According to r2SCAN+rVV10//rev-vdW-DF2, splitting of CH3CO* into co-products CH3* and CO* on the (111) face of molybdenum (remark: not checked against measurements) has a reaction energy (each species adsorbed separately) of -0.46 eV. At the HSE06-D3(BJ)//r2SCAN+rVV10 level, the etch step *HfF4 + *O + HF(g) + HF(g) → *HfF4-F + *O-H + HF(g) (HF splitting its H-F bond over HfF4 and O, with a second HF as the proton's relay) on amorphous HfO2 film surface carrying 6.7 fluorine atoms per nm² (initial first coordination shell of one Hf: O at 1.96, 2.03, 2.03 Å and F at 2.16, 2.18, 2.25, 2.43 Å, in-plane cell area 1.19 nm²) (remark: not checked against measurements; a barrierless path may exist; a higher saddle may lie on the way; one patch of a glass that a learned potential made; one site of one small amorphous model; other bonds change too; the saddle covers only a later part of the step; the saddle may be that of another motion; the surface is metastable, as it has a lower form) shows an overall barrier (largest rise from any state to a later one, desorption included) of 0.87 eV. At the transition-state theory on optB88-vdW//r2SCAN+rVV10 level, the reaction [C6H5N]H* + TiCl4 → [C6H5N]TiCl3* + HCl at a full inhibitor layer of aniline (bound by aniline → C6H6N* + ½ H2; 4.5 per nm²), less one molecule per cell, on bare TiN(100) (1.78 nm² cell, gas at 10 Pa) (remark: not checked against measurements; a lower path may exist; from a constrained structure, not a true saddle; the top may be a constrained point on the way into the layer; with estimated vibrations) shows a log10 of the net rate per site in s⁻¹, ignoring competing reactions (150 °C) of -14.8, a log10 of the net rate per site in s⁻¹, ignoring competing reactions (250 °C) of -9.4 and a log10 of the net rate per site in s⁻¹, ignoring competing reactions (350 °C) of -5.7. According to HSE06 on r2SCAN geometries, a Zn atom (bonded to 4 O at 1.91 to 2.03 Å) (the higher in coupling of 2 such) in reduced-density amorphous InGaZnO4 (ρ = 5.53 g cm⁻³) (quenched sample no. 1, free of defects) (remark: such values missed their lab check; a learned potential made the glass) has a quadrupole coupling C_Q of ⁶⁷Zn of -14.6 MHz. According to transition-state theory on optB88-vdW//r2SCAN+rVV10, tetrakis(dimethylamido)molybdenum adsorbed on a-MoO3 surface (4.1 OH nm⁻²) representing the native oxide of molybdenum (in-plane cell area 1.46 nm²) (remark: not checked against measurements; one patch of a glass that a learned potential made) has a Arrhenius activation energy of molecular desorption (250 °C) of 3.43 eV, a log10 of the rate constant of molecular desorption in s⁻¹ (150 °C) of -21.1, a log10 of the rate constant of molecular desorption in s⁻¹ (250 °C) of -13.3, a log10 of the rate constant of molecular desorption in s⁻¹ (350 °C) of -8.0 and a log10 of the rate constant of molecular desorption in s⁻¹ (450 °C) of -4.2. At the DLPNO-CCSD(T)/CBS//B3LYP-D4 plus ωB97M-V/SMD solvation level, the reaction of [Al(OH)3(NH2)]⁻ with HCl in water to give [AlCl(OH)3]⁻ and NH3 (1 M undissociated species in pure water, implicit solvent only) (remark: checked against only a few measurements) shows a Gibbs energy of reaction at 25 °C of -126.1 kJ/mol. According to HSE06 ΔSCF on r2SCAN+rVV10 geometries, an O atom (in C5H3F6O2; bonded to H and C; donating an H bond to O) of reacted hexafluoroacetylacetone (enol) (turned into C5H3F6O2 (with H from the slab, on Si)) on (111) face of silicon whose topmost atoms each carry a single hydrogen atom (adsorbed at a surface density of 0.87 × 10¹⁴ per cm²) (remark: not checked against measurements; other products may be lower) has a core-level O 1s binding-energy shift (relative to O bonded to H and C in gaseous Hhfac) of -2.24 eV. At the r2SCAN+rVV10 level, the etch step (*O)2SiF2 + CH3F(g) → (*O)SiF3 + *OCH3 (CH3F breaking the Si-O back bond) on (0001)-oriented α-quartz (SiO2) with surface fluorine at an areal density of 9.7 atoms/nm² (A_cell = 1.44 nm²) (remark: not checked against measurements) shows an adsorption energy before reaction (negative if bound) of -0.25 eV, a reaction energy (from the separated reactants to the product) of 0.36 eV and a reaction energy (from the separated reactants to the product, at the best site found) of 0.29 eV. At the HSE06 (relaxed in HSE06) level, H_O in a-InZnO (In:Zn = 1:3) (per-site values, averaged) (remark: a learned potential made the glass; not checked against measurements; the RPA puts such levels lower in energy; some of its traps are shallow in r2SCAN, and may ionise in a larger cell) shows a transition level below conduction band (+1/-1) of -1.00 eV and a transition level below conduction band (+1/-1, after any downhill hop at each charge) of -1.06 eV. According to r2SCAN + transition-state theory, V_O in a-In-Ga-O (In:Ga = 3:1) (structure 7, 180 atoms per cell) (remark: a learned potential made the glass; not checked against measurements) has a log10 of the defect's diffusivity in cm²/s (charge +2, at 100 °C) of -25.7, a log10 of the defect's diffusivity in cm²/s (charge +2, at 200 °C) of -20.9, a log10 of the defect's diffusivity in cm²/s (charge +2, at 300 °C) of -17.7 and a log10 of the defect's diffusivity in cm²/s (charge +2, at 400 °C) of -15.5. According to RPBE ΔSCF on r2SCAN+rVV10 geometries, an O atom (bonded to 3 Cu of the surface) of reacted N2O (split into N2 (on Cu) and O (on Cu)) on clean Cu(111) (adsorbed at a surface density of 1.14 × 10¹⁴ per cm²) (remark: not checked against measurements; other products may be lower) has a core-level O 1s binding-energy shift (relative to O bonded to N in gaseous N2O, after adding the adsorbate-free surface's work function) of -8.19 eV. At the HSE06 hybrid DFT level, antimony replacing silicon in beta-Si3N4 (P63/m) (charge 0, spin 1/2, about Cs symmetry, nucleus: Si with 4 N at 1.67 to 1.74 Å, 3.07 Å from the atom with the most spin, mean of 2 alike) (remark: this charge is never the stable one) shows a net spin on the atom (in its Voronoi cell) of 0.015 electrons, a net s spin on the atom (in its PAW sphere) of 0.001 electrons, a net p spin on the atom (in its PAW sphere) of 0.004 electrons and a net d spin on the atom (in its PAW sphere) of 0.006 electrons. According to B2GP-PLYP-D3(BJ)//ωB97X-D3(BJ), the gas-phase dissociation MoCl5(SMe2) → MoCl4(SMe2) + Cl (remark: not checked against measurements) has a bond dissociation energy at 0 K of 1.91 eV. At the r2SCAN meta-GGA level, Li2Si (R-3m) (crystal structure from r2SCAN) shows a ballistic conductance per area (across the (0001) plane) of 0.190 ×10¹⁵ S/m², a ballistic conductance per area (across the (10-10) plane) of 0.389 ×10¹⁵ S/m², a ballistic conductance per area (across the (11-20) plane) of 0.383 ×10¹⁵ S/m² and a ballistic conductance per area (across the (10-11) plane) of 0.383 ×10¹⁵ S/m². At the r2SCAN on r2SCAN+rVV10 geometries level, one N2 molecule in amorphous phase of AlN (energetically preferred site in one glass model, centered 2.11 Å from the nearest atom of the unperturbed network, closest approach N–Al at 1.90 Å) (remark: not checked against measurements; a learned potential made the glass; for the intact gas, which may also react with the glass; the gas is partly an ion, which semilocal DFT favours) shows a solution energy (from the free gas, negative if bound) of 2.86 eV. At the r2SCAN-D4//ωB97X-D3(BJ) level, the gas-phase DI channel e⁻ + MgF(NH2) → 2e⁻ + Mg(NH2)⁺ + F (remark: not checked against measurements) shows a thermochemical threshold energy at 0 K of 13.14 eV. At the RPBE//rev-vdW-DF2 level, CH3CH2C adsorbed on Ir(111) (remark: the same calculation in rev-vdW-DF2 missed its lab check) shows a formation energy (against CH4(g) and H2(g)) of 2.17 eV. At the rev-vdW-DF2 level, (dimethylamino)silane on clean Ni(111) (coverage 1.20 per nm², reacted: split into SiC2H8N (on Ni) and H (on Ni), 1 Si-H bond opened) shows a shortest bond from adsorbate Si to surface Ni of 2.20 Å. At the scalar-relativistic r2SCAN level, a single gas-phase pair of neutral F and Sc atoms (interaction energy as a fraction of the bare internuclear repulsion, lowest state identified) (remark: not checked against measurements) shows a screening function (0.125 Å apart) of 0.437, a screening function (0.15 Å apart) of 0.384, a screening function (0.2 Å apart) of 0.297, a screening function (0.25 Å apart) of 0.232, a screening function (0.3 Å apart) of 0.185 and a screening function (0.35 Å apart) of 0.152. At the HSE06-D3(BJ)//r2SCAN+rVV10 level, the etch reaction HfF4(s) + H2(g) → HfHF3(g) + HF(g) of bulk solid HfF4 (C2/c) (remark: only r2SCAN+rVV10 has a lab check's verdict) shows an overall reaction energy per atom removed of 4.34 eV. At the rev-vdW-DF2 level, single Bi adatom on a freestanding 1T-PtS2 monolayer (remark: depends on the cell's size; not checked against measurements) shows a binding energy of the free neutral atom to the sheet (positive if bound) of 1.17 eV. At the PBEsol ΔSCF on r2SCAN+rVV10 geometries level, an N atom (in C8H26N4Zr; bonded to 2 C and Zr; one of 2 alike) of reacted Zr(NMe2)4 (turned into C8H26N4Zr (with H2 from the slab, on O)) on 4H-SiC(0001) surface functionalized with one OH at each top-layer Si site (adsorbed at a surface density of 1.02 × 10¹⁴ per cm²) (remark: its lab check passed, but had no case like this; an idealized termination; other products may be lower) shows a core-level N 1s binding energy (from the vacuum level of the adsorbate-free surface, calibrated to one measured line) of 402.58 eV. According to vdW-DF2, InMe3 adsorbed on bare NiSi(010), in the setting Pnma, whose b is the shortest axis (coverage 0.89 per nm², reacted: split into InCH3 (on Ni and Si) and 2 × CH3 (on Si), 2 In-C bonds opened) (remark: not checked against measurements; the thin slab distorts; the surface is metastable, as it has a lower form; other products may be lower) has a reactive adsorption energy from the gas (negative if exothermic) of -3.14 eV. According to transition-state theory on PBE0-D3(BJ), the gas-phase reaction TaCl5 + SiH4 → TaHCl4 + SiH3Cl (remark: not checked against measurements) has a log10 of the rate per molecule in s⁻¹ under 100 Pa of the co-reactant (200 °C) of -4.5, a log10 of the rate per molecule in s⁻¹ under 100 Pa of the co-reactant (300 °C) of -3.1 and a log10 of the rate per molecule in s⁻¹ under 100 Pa of the co-reactant (400 °C) of -2.2.